Within r²SCAN, intermetallic Pd₂Pt₅Sn in No. 55 is found to have a 4d orbital population per Pd atom (occupied states) of 9.3, a band center ε_4d − EF of occupied Pd states of -2.91 eV, a 5d orbital population per Pt atom (occupied states) of 9.0, a band center ε_5d − EF of occupied Pt states of -3.14 eV, a 5s orbital population per Sn atom (occupied states) of 1.3 and a band center ε_5s − EF of occupied Sn states of -8.70 eV.

Within r²SCAN, Mn6FePt in P4/mmm is found to have a 3d orbital population per Mn atom (occupied states) of 5.6, a band center ε_3d − EF of occupied Mn states of -3.05 eV, a 3d orbital population per Fe atom (occupied states) of 6.8, a band center ε_3d − EF of occupied Fe states of -2.30 eV, a 5d orbital population per Pt atom (occupied states) of 9.1 and a band center ε_5d − EF of occupied Pt states of -4.00 eV.

Within r²SCAN+U+rVV10, Cs₂CuNiCl₆ (cesium copper nickel chloride) in No. 139 is found to have a 5p orbital population per Cs atom (occupied states) of 6.0, a cesium 5p band centre (filled states only, valence band top at zero) of -5.71 eV, a 3d orbital population per Cu atom (occupied states) of 9.4, a copper 3d band centre (filled states only, valence band top at zero) of -3.16 eV, a 3d orbital population per Ni atom (occupied states) of 8.2 and a nickel 3d band centre (filled states only, valence band top at zero) of -3.34 eV.

Within r²SCAN, K₂HfGe₂O₇ in No. 15 is found to have a 4p orbital population per Ge atom (occupied states) of 1.0, a germanium 4p band centre (filled states only, valence band top at zero) of -3.62 eV, a 2p orbital population per O atom (occupied states) of 5.1 and an oxygen 2p band centre (filled states only, valence band top at zero) of -1.80 eV.

Within r²SCAN, Zr₂InN (zirconium indium nitride) in No. 166 is found to have a 4d orbital population per Zr atom (occupied states) of 2.8, a band center ε_4d − EF of occupied Zr states of -2.80 eV, a 5s orbital population per In atom (occupied states) of 1.1, a band center ε_5s − EF of occupied In states of -5.83 eV, a 5p orbital population per In atom (occupied states) of 2.2 and a band center ε_5p − EF of occupied In states of -2.86 eV.

V14WRu in Cmmm was studied in r²SCAN, where its 3d orbital population per V atom (occupied states) equals 4.0, its band center ε_3d − EF of occupied V states equals -1.42 eV, its 5d orbital population per W atom (occupied states) equals 5.2, its band center ε_5d − EF of occupied W states equals -2.27 eV, its 4d orbital population per Ru atom (occupied states) equals 7.3 and its band center ε_4d − EF of occupied Ru states equals -3.07 eV.

Within r²SCAN, MnFe₆B₂ (manganese iron boride) in No. 71 is found to have a 3d orbital population per Mn atom (occupied states) of 5.9, a band center ε_3d − EF of occupied Mn states of -1.97 eV, a 3d orbital population per Fe atom (occupied states) of 6.7, a band center ε_3d − EF of occupied Fe states of -2.77 eV, a 2p orbital population per B atom (occupied states) of 2.9 and a band center ε_2p − EF of occupied B states of -4.73 eV.

YbPuGe₂O₇ in No. 5 was studied in r²SCAN+U, where its 5d orbital population per Yb atom (occupied states) equals 1.0, its band center ε_5d − EF of occupied Yb states equals -4.86 eV, its 4f orbital population per Yb atom (occupied states) equals 13.2, its band center ε_4f − EF of occupied Yb states equals -1.60 eV, its 6d orbital population per Pu atom (occupied states) equals 1.2 and its band center ε_6d − EF of occupied Pu states equals -5.04 eV.

BaMn₃Ti₁₈O₃₈ (barium manganese titanium oxide) in No. 2 was studied in r²SCAN+U, where its 2p orbital population per O atom (occupied states) equals 5.0 and its oxygen 2p band centre (filled states only, valence band top at zero) equals -5.16 eV.

Hf3NiAl3Ge2 in P-62m was studied in r²SCAN, where its 5d orbital population per Hf atom (occupied states) equals 3.2, its band center ε_5d − EF of occupied Hf states equals -2.69 eV, its 3d orbital population per Ni atom (occupied states) equals 8.9, its band center ε_3d − EF of occupied Ni states equals -2.66 eV, its 3p orbital population per Al atom (occupied states) equals 2.2 and its band center ε_3p − EF of occupied Al states equals -4.15 eV.

C5H5N5O5 in C2/c was studied in r²SCAN+rVV10, where its 2p orbital population per N atom (occupied states) equals 2.8 and its nitrogen 2p band centre (filled states only, valence band top at zero) equals -7.07 eV.

Within r²SCAN+rVV10, Sn₂SiSe₄ in No. 11 is found to have a 5s orbital population per Sn atom (occupied states) of 1.9, a tin 5s band centre (filled states only, valence band top at zero) of -5.53 eV, a 5p orbital population per Sn atom (occupied states) of 1.7, a 3p orbital population per Si atom (occupied states) of 2.3, a 4p orbital population per Se atom (occupied states) of 4.5 and a selenium 4p band centre (filled states only, valence band top at zero) of -2.52 eV.

Ba₂Cu₂USe₅ (barium copper uranium selenide) in No. 12 was studied in r²SCAN+rVV10, where its 5p orbital population per Ba atom (occupied states) equals 6.0, its barium 5p band centre (filled states only, valence band top at zero) equals -13.31 eV, its 3d orbital population per Cu atom (occupied states) equals 9.7, its copper 3d band centre (filled states only, valence band top at zero) equals -2.28 eV, its 6d orbital population per U atom (occupied states) equals 2.5 and its 5f orbital population per U atom (occupied states) equals 2.9.

Within r²SCAN, intermetallic V₆Cr₅Ir in No. 71 is found to have a 3d orbital population per V atom (occupied states) of 3.9, a band center ε_3d − EF of occupied V states of -1.74 eV, a 3d orbital population per Cr atom (occupied states) of 5.2, a band center ε_3d − EF of occupied Cr states of -1.68 eV, a 5d orbital population per Ir atom (occupied states) of 7.9 and a band center ε_5d − EF of occupied Ir states of -4.04 eV.

intermetallic Sr₂Au₃ZnAl₄ in No. 115 was studied in r²SCAN, where its 5d orbital population per Au atom (occupied states) equals 9.6, its band center ε_5d − EF of occupied Au states equals -5.37 eV, its 3d orbital population per Zn atom (occupied states) equals 10, its band center ε_3d − EF of occupied Zn states equals -7.52 eV, its 3p orbital population per Al atom (occupied states) equals 2.6 and its band center ε_3p − EF of occupied Al states equals -2.78 eV.

Within r²SCAN, intermetallic ScZrSn₂ in No. 13 is found to have a 5p orbital population per Sn atom (occupied states) of 3.0 and a band center ε_5p − EF of occupied Sn states of -2.84 eV.